DFT results

formula  system  theory  remark  electronic reaction energy ΔE_r [eV]  reaction Gibbs energy at 200 °C with all gaseous species at partial pressures of 1 bar [eV]  reaction Gibbs energy at 300 °C with all gaseous species at partial pressures of 1 bar [eV]  reaction Gibbs energy at 400 °C with all gaseous species at partial pressures of 1 bar [eV]
reaction Ni(iPr-dad)2(g) + 24 N2O(g) → Ni(s) + 12 CO2(g) + 4 HCN(g) + 14 H2(g) + 24 N2(g)  iPr-dad: 1,4-diisopropyl-1,4-diazabutadiene  RPBE//rev-vdW-DF2  this method missed its lab check, putting depositions too far uphill  -48.60  -72.27  -76.34  -80.49
reaction Co(iPr-amd)2(g) + Si2H6(g) → CoSi2(s) + 2 HiPr-amd(g) + 2 H2(g)  HiPr-amd: N,N'-diisopropylacetamidine, iPr-amd: N,N'-diisopropylacetamidinate  RPBE//rev-vdW-DF2  this method missed its lab check, putting depositions too far uphill  -3.31  -4.42  -4.67  -4.92
gas-to-solid reaction Mo(N(CH₃)₂)4(g) + 6 SiH₂I₂(g) → MoSi₂(s) + 4 SiHI₃(g) + 4 CH₃NCH₂(g) + 6 H₂(g)  -  r²SCAN+rVV10//rev-vdW-DF2  this method missed its lab check, putting depositions too far uphill  1.90  -3.04  -3.90  -4.78
the reaction Ti(CH3)Cl3(g) + 2 SiHCl3(g) + 4 H2(g) → TiSi2(s) + CH4(g) + 9 HCl(g)  -  rev-vdW-DF2  this method missed its lab check, putting depositions too far uphill  5.69  3.92  3.53  3.15
reaction Rh(hfac)(CO)2(g) + 1/4 CH3OH(g) → Rh(s) + Hhfac(g) + 9/4 CO(g)  Hhfac: hexafluoroacetylacetone (enol), hfac: hexafluoroacetylacetonate  rev-vdW-DF2  this method missed its lab check, putting depositions too far uphill  1.56  -0.02  -0.32  -0.61
reaction W(CO)6(g) + 2 (CH3)3CNH2(g) → W(s) + 11/4 CH3C(CH2)CH3(g) + 3 CO2(g) + N2(g)  -  optB88-vdW//rev-vdW-DF2  this method missed its lab check, putting depositions too far uphill  0.12  -2.49  -2.98  -3.47
reaction MoCp2Cl2(g) + 6 HCHO(g) → Mo(s) + 5 C2H2(g) + 6 CO(g) + 5 H2(g) + 2 HCl(g)  -  RPBE//rev-vdW-DF2  this method missed its lab check, putting depositions too far uphill  12.22  3.00  1.39  -0.23